## elementary step CH3C(C)CC(CH2)CH2* + * → CH3C(C)CC(CH)CH2* + H* on Ru(10-15)
rev-vdW-DF2 results
remark: not checked against measurements
energy change of the surface reaction, each species adsorbed on its own: -0.08 eV

## step in which adsorbed CH2CHCH and adsorbed O react to give adsorbed CHCHCH and adsorbed OH on Mo(110)
r2SCAN+rVV10//rev-vdW-DF2 results
remark: not checked against measurements
energy change of the surface reaction, each species adsorbed on its own: 0.66 eV

## reaction Rh(cyclo[CH2CH2CHCHCH2CHCHCH])(acac)* → Rh(acac)* + cyclo[CH2CH2CHCHCH2CHCHCH]* on Rh(211), acac: acetylacetonate
optB88-vdW//rev-vdW-DF2 results
remark: this method puts whole depositions too far uphill
energy change of the surface reaction, each species adsorbed on its own: -0.18 eV